First-principles data

Formula & Symmetry & System & Method & Result & experiment \\
\hline
Sc8V7O28(NO4) & I-42m & (110) surface & r²SCAN & surface energy 0.53 J/m2 & - \\
Y4Rh3Pt9 & R-3 & - & r²SCAN & bulk modulus 189 GPa & - \\
PbI2 & I4_1/amd & - & HSE & calculated least direct gap 2.42 eV & PbI2 (hexagonal, P-3m1): band gap 2.32 eV (298 K) \\
Re2Pd3 & R-3m & (0001) surface & r²SCAN & work function 4.22 eV & - \\
Li16Zn8Al16Se39 & P1 & - & r2SCAN+rVV10 & volume 22.8 Å³/atom & - \\
spinel ZnCo2O4 & - & - & r2SCAN+U & density 6.25 g/cm³; energy above competing phases -47 meV/atom & - \\
Hf3N4 & C2/m & point defect He_i & r²SCAN & binding energy of one added He atom -0.71 eV; volume that one added He atom takes up 1.8 Å³; change of the cell's net moment with one He atom added 0.00 μB & - \\
Gd2Mo3O12 & P2_13 & - & r2SCAN, with faces that a learned potential relaxed and DFT didn't & formation energy of a 5 nm particle, from slabs that a learned potential relaxed and DFT didn't -2.562 eV per atom & - \\
Ca8Pa7TeF48 & I4mm & - & HSE & calculated band gap 3.52 eV & - \\
(20-21) TaWN2 surface & P-6m2 & - & r²SCAN & surface energy 2.02 J/m2 & - \\
Nb2CSe2 & P-3c1 & - & r2SCAN+rVV10 & barrier to sliding 0.19 meV/Å²; barrier to sliding, at the harder gap if there are two 0.19 meV/Å² & - \\
Ba4Y3F17 & R-3 & - & HSE & calculated band gap 8.59 eV & - \\